| formula | space group | case | method | average binding energy Eb of Li inserted into the lattice voids [eV] | average open-circuit voltage (OCV) for Li insertion [V] | volume increase of the Li-filled structure relative to the unfilled host [%] | energy above competing phases after full Li insertion [meV/atom] | calculated bandgap of the Li-filled structure [eV] |
|---|---|---|---|---|---|---|---|---|
| silicon telluride | C2/m, monoclinic | element: Li | HSE06 | 0.97 | 0.97 | 7.2 | 209 | 1.91 |